Simulation summary

[r²SCAN+D3(BJ)] Bi₆S₁₁I (No. 1), middle impurity pair: shortest I···I pair distance d_min = 3.672 Å
[GGA-PBEsol] In₄Ga₄Te₇I (No. 74), well-separated dopants: shortest I···I pair distance d_min = 6.218 Å
[r2SCAN meta-GGA] Cu4Hg2Sn2Te7I (P1), close pair: shortest I···I pair distance d_min = 3.836 Å